Calculated properties

Task: estimate the PBEsol result for Pb3Nb5 (space group Cmmm, orthorhombic).
Answer: cell volume per atom 19.8 Å³/atom

Task: estimate the HSE06 result for LaBaNaCl6 (space group P3, trigonal).
Answer: cell volume per atom 26.4 Å³/atom